Computed values

At the LAK on r²SCAN geometries level, an O atom (bonded to 3 In; 2.95 Å from the defect) at an O vacancy holding two H (charge 0; as two H on metals; the missing O was bonded to 1 In and 2 Ga; nearest metals Ga at 2.0 Å, Ga at 2.1 Å, In at 2.4 Å, In at 2.9 Å and Ga at 3.6 Å) in indium gallium oxide (amorphous, 2 In per 1 Ga) (remark: such values missed their lab check; a learned potential made the glass) shows a ¹⁷O quadrupole coupling constant (C_Q) of 4.21 MHz.
At the HSE06 on r²SCAN geometries level, an O atom (bonded to 1 In and 2 Ga; 3.61 Å from the defect) at an O vacancy (charge +2; the missing O was bonded to 1 In and 2 Ga; nearest metals Ga at 2.5 Å, In at 2.7 Å, In at 3.4 Å, Ga at 3.6 Å and Ga at 3.7 Å) in indium gallium oxide (amorphous, 1 In per 5 Ga) (remark: such values missed their lab check; a learned potential made the glass; includes a lasting rearrangement of the glass) shows a ¹⁷O quadrupole coupling constant (C_Q) of 6.86 MHz.
At the LAK on r²SCAN geometries level, an O atom (bonded to 2 Ga and 1 Zn; 3.12 Å from the defect) at interstitial H (charge -1; as a hydroxyl; nearest metals Ga at 2.5 Å, Zn at 2.5 Å, Ga at 2.6 Å, Ga at 2.7 Å and Ga at 2.9 Å) in gallium zinc oxide (amorphous, 5 Ga per 1 Zn) (remark: such values missed their lab check; a learned potential made the glass; metals trap two of the electrons) shows a ¹⁷O quadrupole coupling constant (C_Q) of 5.70 MHz.
According to HSE06 on r²SCAN geometries, an O atom (bonded to 1 In and 2 Ga at 1.90 to 2.16 Å) in amorphous phase of In-Ga-Zn-O with 2:3:1 cation stoichiometry (defect-free, melt-quenched sample 6) (remark: such values missed their lab check; a learned potential made the glass) has a ¹⁷O quadrupole coupling constant (C_Q) of 3.85 MHz.
At the LAK on r²SCAN geometries level, an O atom (bonded to 3 In and 2 Zn; to 3 In and 1 Zn without the defect; 2.77 Å from the defect) at an O vacancy holding two H (charge +2; as one H on metal and a hydroxyl; the missing O was bonded to 2 In and 2 Zn; nearest metals Zn at 2.2 Å, In at 2.2 Å, Zn at 2.3 Å, In at 2.6 Å and In at 2.9 Å) in indium zinc oxide (amorphous, 2 In per 1 Zn) (remark: such values missed their lab check; a learned potential made the glass; includes a lasting rearrangement of the glass) shows a ¹⁷O quadrupole coupling constant (C_Q) of -1.19 MHz.
At the HSE06 on r²SCAN geometries level, an O atom (bonded to 1 In and 2 Ga; 3.64 Å from the defect) at an O vacancy (charge +2; the missing O was bonded to 1 In and 2 Ga; nearest metals Ga at 1.7 Å, Ga at 2.0 Å, In at 2.5 Å, Ga at 3.0 Å and Ga at 3.0 Å) in amorphous In-Ga oxide (In:Ga = 1:2) (remark: such values missed their lab check; a learned potential made the glass) shows a ¹⁷O quadrupole coupling constant (C_Q) of 4.84 MHz.
At the HSE06 on r²SCAN geometries level, an O atom (bonded to 2 In and 2 Zn; 3.55 Å from the defect) at an O vacancy (charge +2; the missing O was bonded to 2 In and 2 Zn; nearest metals In at 2.4 Å, In at 2.4 Å, Zn at 2.5 Å, Zn at 2.5 Å and Zn at 2.8 Å) in indium zinc oxide (amorphous, 1 In per 2 Zn) (remark: such values missed their lab check; a learned potential made the glass; includes a lasting rearrangement of the glass) shows a ¹⁷O quadrupole coupling constant (C_Q) of -2.35 MHz.